5-layer stack of BN in Ab Ba Ac Cb Bc stacking, sites labeled bottom to top, uppercase for anions and lowercase for cations | LDA (remark: not checked against measurements) | vdW gap d_vdW between layers 1 and 2 from the bottom (atomic plane to atomic plane) 3.247 Å | vdW gap d_vdW between layers 2 and 3 from the bottom (atomic plane to atomic plane) 3.229 Å | vdW gap d_vdW between layers 3 and 4 from the bottom (atomic plane to atomic plane) 3.234 Å | vdW gap d_vdW between layers 4 and 5 from the bottom (atomic plane to atomic plane) 3.253 Å
HEtCp molecule adsorbed on the (10-11) surface of ruthenium, EtCpH: 1-ethylcyclopentadiene | detailed balance with unit sticking on optB88-vdW//rev-vdW-DF2 (remark: the same calculation in rev-vdW-DF2 missed its lab check on binding energies) | log10 of the desorption rate constant in s⁻¹ at 200 °C -9.6 | log10 of the desorption rate constant in s⁻¹ at 300 °C -4.6 | log10 of the desorption rate constant in s⁻¹ at 400 °C -1.1
Ga–P bond scission in Ga(OH)2(H2O)-PH2, a molecular model of GaP, via acidic hydrolysis with H3O⁺ in water, 6 additional explicit water molecules, 1 M etchant, hydrolysis | LC-ωPBE-D3(BJ)/SMD//B3LYP-D4 (remark: this method missed its lab check; the metal has fewer neighbors than in many solids, so may react far more easily than its film; the metal may hold too few waters; ωB97M-V's barriers on metals are below measured ones) | Δ‡G at 25 °C (greatest increase from the reactants or any preceding local minimum) 58.0 kJ mol⁻¹ | per-bond log10 TST rate (rate in s⁻¹) for 1 M etchant at T = 25 °C 2.6
Si3N4 on polar Al0.25Ga0.75N surfaces, N atom (bonded to 2 Si at 1.69 to 1.70 Å and 1 Ga at 1.92 Å; 1.1 Å into the amorphous Si3N4 from the interface at the metal face (0001) of Al0.25Ga0.75N) in a stack | r2SCAN ΔSCF on HSE06 geometries (remark: atoms' shifts narrowly missed their lab check; one small model of the interface; includes this model's interface dipole) | N 1s BE shift (reference: mean peak position inside the Al0.25Ga0.75N) -0.36 eV
organosilicate glass (SiCOH) with two methyl groups to three Si (modelled as Si27C18O45H54), one CH4 molecule, at one cell's lowest site, centred 2.85 Å from the nearest atom of the undisturbed glass, closest contact H to H 2.64 Å | PBE0-D3(BJ) on r2SCAN+rVV10 geometries (remark: not checked against measurements; the glass is a bond-switching model) | incorporation energy E_inc (free-gas reference, negative means bound) -0.28 eV
amorphous In-Ga-Zn oxide (In:Ga:Zn = 3:1:1), In atom (with a share of the trapped electrons; neighbours O at 2.13, 2.14, 2.18 and 2.22 Å; nearest metal In at 3.24 Å; 1.91 Å from the defect) at an O vacancy (charge 0; the missing O was bonded to 3 In; nearest metals In at 1.9 Å, In at 1.9 Å, In at 2.0 Å, Ga at 3.5 Å and In at 3.8 Å) | HSE06 on r2SCAN geometries (remark: such values missed their lab check, which had only other elements; a learned potential made the glass) | nuclear quadrupole interaction constant C_Q(¹¹⁵In) 176 MHz | asymmetry parameter η of the electric field gradient tensor 0.56
tetragonal AuHf2 (I4/mmm), r2SCAN lattice parameters and atomic positions | PBEsol | average Fermi velocity 5.69 ×10⁵ m/s
diamond cubic silicon (Fd-3m), substitutional Zn paired with Cu at an interstitial site, charge 0, spin 1/2, about Cs symmetry, nucleus: Zn with 4 Si at 2.27 to 2.55 Å and 1 Cu at 2.32 Å, part of the defect, 2.55 Å from the atom with the most spin | r2SCAN on HSE06 geometries (remark: the sign means little, as η is near 1) | zinc-67 nuclear quadrupole coupling constant (NQCC) -34.3 MHz
gaseous Ga(vinyl)2⁺, singlet, cation of: divinylgallium | ωB97X-D3(BJ) | distance from the gallium centre to a ligand carbon atom 1.887 Å | ∠C–Ga–C 179 °
amorphous Si4O5N2, one NH3 molecule, at one cell's bottleneck, in a ring of 8 Si, 4 N and 4 O atoms, centred 1.95 Å from the nearest atom of the undisturbed glass, closest contact H to O 2.32 Å, at the transition state | r2SCAN+rVV10 (remark: a learned potential made the glass) | molecular Bader charge 0.01 e | maximum intramolecular bond distance 1.018 Å | largest shift in position of a host atom 0.75 Å | energy cost of deforming the glass 0.75 eV
slab model of the orthorhombic Pca21 ZrO2 (101) surface (free-standing, 3 cation layers), polar axis along c, clean surfaces, labeled by the as-cut polarization | r2SCAN+rVV10 (remark: not checked against measurements; the film left that phase as it relaxed, and what it became depends on the search) | distance between cation planes 1 and 2, counting from the positively polarised side 1.670 Å | distance between cation planes 2 and 3, counting from the positively polarised side 1.670 Å
monoclinic (P21/c) Hf0.5Zr0.5O2 with La on 12.5% of the cation sites and compensating vacancies on 3.12% of the O sites, clamped to the polar phase's (001) plane at 0% biaxial strain, in its own lowest orientation, one quasi-random Hf14Zr14La4O62 cell | PBEsol (remark: not checked against measurements) | shortest axis of the pseudocubic unit cell 5.106 Å | intermediate pseudocubic lattice constant 5.279 Å | largest of the three pseudocubic cell lengths 5.342 Å
Ta2N (P-3m1), randomly placed Cl atoms on N sites, 6.1 per 100 lattice sites, or 18% of the N sites | PBEsol (remark: many defects may have changed form on relaxing; not fully relaxed) | density of states at the Fermi level 0.47 states/(eV atom)
an isolated pair of neutral Sb and La atoms, lowest electronic state found, head-on collision, by centre-of-mass energy | scalar-relativistic r2SCAN (remark: not checked against measurements; r2SCAN's free La atom has a configuration that isn't the lowest in CCSD(T)) | turning-point distance for a collision energy of 1 eV 2.170 Å | turning-point distance for a collision energy of 3 eV 2.082 Å | turning-point distance for a collision energy of 10 eV 1.892 Å | turning-point distance for a collision energy of 30 eV 1.633 Å | turning-point distance for a collision energy of 100 eV 1.304 Å
Mo self-diffusion along the Σ17 (530)[001] symmetric tilt grain boundary in bcc Mo | RPBE (remark: the same calculation in r2SCAN missed its lab check) | Q along [001] (formation + migration) 2.13 eV | Q along [3-50] (formation + migration) 2.27 eV
gas-phase dissociation RuCpMe(CO)⁻ → RuCp(CO)⁻ + CH3 | ωB97M-V//ωB97X-D3(BJ) (remark: not checked against measurements) | ΔE_diss(0 K) 2.71 eV
the Σ3 (111)[1-10] symmetric tilt grain boundary in fcc Cu | RPBE (remark: not checked against measurements) | separation energy 2.25 J m⁻²
clean C54-TiSi2(001) surface, tetrakis(dimethylamido)hafnium adsorbed on a full inhibitor layer of butanal (bound by butanal → C4H7O* + H*; 3.8 per nm²), less one molecule per cell,, 10 Pa gas pressure, 1.57 nm² cell | transition-state theory on r2SCAN+rVV10 (remark: not checked against measurements; the inhibitors move aside, over an unknown barrier; the slab has a lower form; with estimated vibrations) | log₁₀ of the equilibrium fractional surface coverage of the undissociated molecule at 250 °C, reactions excluded -5.2
loss of Cl⁻ from Mo(O)HCl on gas-phase electron attachment to leave neutral Mo(O)H | ωB97M-V//ωB97X-D3(BJ) (remark: not checked against measurements) | thermodynamic threshold energy at 0 K 1.09 eV
reactant complex of the gas-phase protolysis Cu(acac)2 + CH3OH → Cu(CH3O)(acac) + Hacac, doublet; Hacac: acetylacetone (enol), acac: acetylacetonate | PW6B95-D3(BJ)//ωB97X-D3(BJ) (remark: not checked against measurements) | 298 K enthalpy referenced to the isolated reactants -27.0 kJ mol⁻¹
Ag_5 on hydroxylated α-Al2O3(0001) (15.3 bridging OH nm⁻²), prior to any reaction with the substrate | PBEsol (remark: the same calculation in r2SCAN+rVV10 missed its lab check; the flat form isn't level) | energy of the heaped or upright form less the flat-lying form -0.31 eV
amorphous oxide with a metal composition of In:Ga:Zn = 2:3:1, O atom (bonded to 3 In and 1 Ga; to 4 In without the defect; 2.84 Å from the defect) at interstitial H (charge -1; as H on metal; nearest metals Zn at 1.6 Å, Ga at 1.9 Å, Zn at 2.3 Å, Ga at 2.8 Å and Ga at 3.0 Å) | r2SCAN (remark: not checked against measurements; a learned potential made the glass; usually not the lowest form at this charge; without the cell's charged background, about 0.2 eV higher per unit of positive charge; with the core hole its sign may differ) | initial-state contribution to the O 1s binding energy shift from the average over O atoms in the defect-free film -0.01 eV | O 1s binding energy shift without final-state effects, relative to the same atom in the absence of the defect 0.51 eV
HfO2 film on the Si(001) substrate, Hf atom (bonded to 8 O at 2.00 to 2.73 Å; 2.8 Å from the defect's centre; 2.9 Å into the amorphous HfO2 from the interface) at interstitial H (charge +1; 2.2 Å into the amorphous HfO2 from the interface) in a stack | HSE06 (remark: one small model of the interface) | IAO partial charge on Hf in the ground state 1.56 e
ZnO in the B4 (wurtzite) structure, ε = -1% (biaxial), (0001) film, collective wurtzite-to-wurtzite inversion via the layered-hexagonal geometry | LDA | spontaneous polarisation along c, taken as half the switched charge 92.6 μC/cm²